{"formula": "TiSi2(010) [Cmcm]/K3Sb(0001) interface", "xc": "r2SCAN+rVV10", "shortest distance across [Å]": 3.19, "interface dipole [eV]": 3.02}
{"formula": "Nb(110)/MgAs4(100) interface", "xc": "r2SCAN+rVV10", "shortest distance across [Å]": 2.54, "interface dipole [eV]": 0.399}
{"formula": "MoP(10-10)/triclinic HfZrO4(001) [baddeleyite (001)] interface, coincidence cell 2", "xc": "r2SCAN+rVV10", "shortest distance across [Å]": 1.63, "interface dipole [eV]": 0.304}
{"formula": "Cu(110)/TiO2(100) [P4_2/mnm] interface", "xc": "r2SCAN+rVV10", "shortest distance across [Å]": 1.94, "interface dipole [eV]": -0.912}